First-principles data

Compound, Space group, Case, Functional, Remark, Result
hexagonal AgLaSb, #187, -, r²SCAN, -, density of states within about 0.2 eV of the Fermi energy 0.755 states/eV per atom; mean carrier speed at the Fermi energy 3.346 10⁵ m/s; direction-averaged ω_p 3.162 eV; unscreened plasma energy in the basal plane 3.249 eV; Drude plasma energy ħω_p along the c axis 2.980 eV; ρ_0λ averaged over transport directions 18.66 10⁻¹⁶ Ω m²
rhombohedral Ag3Na3Sb2, #166, -, M08-SO, -, calculated band gap 2.52 eV
orthorhombic ZnIrTa, #44, -, HSE, without LO-TO splitting, ω_max(Γ) 234 1/cm
cubic AuCu4Sc, #216, with the lattice vectors of ScNi4Au, HSE, without LO-TO splitting, ω_max(Γ) 368 1/cm
Ba2TlInBr5Cl, P1, -, r²SCAN, -, "crystallographic density D_x 4.072 g/cc; avg. NN distance r_NN 3.167 Å; lattice parameter a 8.311 Å; lattice parameter b 8.333 Å; c 8.356 Å; ⟨d_NN⟩ (Ba site, 6-fold coordination) 3.199 Å"
orthorhombic ordered AlAs0.2Sb0.8, #44, external pressure of 0.5 GPa, vdW-DF2, -, mean atomic volume 30.8 Å³/atom
orthorhombic ordered Ga0.75Al0.25P0.25As0.75, #25, -, GGA-PBEsol, -, E_form -0.37 eV/atom
hexagonal Ga2Au3Ba, #191, -, GGA-PBEsol, without LO-TO splitting, ω_max(Γ) 183 1/cm
monoclinic ordered Lu2S2Te0.5Se0.5, #12, -, r²SCAN, -, average distance from Se to its 4 nearest neighbors 2.859 Å; average distance from Te to its 4 nearest neighbors 2.945 Å
hexagonal Fe3Ir3CrV, #187, -, PBEsol+DMFT, -, maximum long-time d-shell magnetic moment in the paramagnetic phase 1.006 μ_B; maximum equal-time d-shell moment 2.280 μ_B; quasiparticle mass enhancement factor m*/m_b 1.922
tetragonal PdMoNb, #129, -, r²SCAN, -, "crystallographic density D_x 10.10 g/cc; avg. NN distance r_NN 2.703 Å; lattice parameter a 3.240 Å; c 9.254 Å; ⟨d_NN⟩ (Nb site, 14-fold coordination) 2.944 Å"
Al4SnSb2Te, I-42m, -, HSE, -, calculated band gap 1.65 eV